Computed values

cyclo[CH2CH2CH2CH2CH2] adsorbed on Si-terminated HfSi(210) (axes b < c < a) by optB88-vdW//rev-vdW-DF2 (remark: the same calculation in rev-vdW-DF2 missed its lab check) -> adsorption energy ΔE_ads (exothermic negative) -0.64 eV, E_f (vs. CH4(g), H2(g)) 2.83 eV
H_i in a-In-Ga-Sn-O (In:Ga:Sn = 4:1:1) by DD-PBE0 (remark: a learned potential made the glass; not checked against measurements) -> between-sample standard deviation of the +1/-1 thermodynamic transition level, with each charge state at its energetically most favorable site and the -1 state restricted to the hydride 0.12 eV